Computed values

compound, space group, theory, mean Bader basin volume V_Bader of W [Å³], mean Bader basin volume V_Bader of Pd [Å³], mean Bader basin volume V_Bader of Cu [Å³]
Cu4 Pd5 W1, "P4/mmm, No. 123", r²SCAN, 14.3, 15.5, 11.1